{"compound": "(101)-oriented alpha-cristobalite SiO2 with 4.9 Q3 Si-OH surface sites per nm²", "system": "band of the Si-O stretch of O bonded to Hf and Si (mixed with the Hf-O stretch of O bonded to Hf and Si; motion of the slab's own bonds; one mode per cell) at the reacting site after the step O-HfCl3* + HCOOH → O-HfCl2(O2CH)* + HCl (earlier: HfCl4 binds at O-H and loses Cl as HCl), 1.6 nm² cell", "method": "DFT-PBEsol", "remark": "not checked against measurements; another conformer than in r2SCAN+rVV10; the product may have lower forms; rough, from few k-points", "in-plane IR intensity per cell (x + y) [km/mol]": 230}